Simulation summary

compound; symmetry; method; result
SnZrS3; Pnma; r²SCAN+rVV10; "reaction energy for loss of solid sulfur 1.12 eV per S atom; first-step mass loss due to S release 10.5 %"
CsCrO2; I-42d; r²SCAN+U; ΔHf -1.8 eV atom⁻¹
Li4Ni3NbO8; R-3m; DFT (r2SCAN); ΔHf -1.9 eV atom⁻¹
Cd2Y; Cmmm; DFT (r2SCAN); total magnetic moment per atom 0.0 μB per atom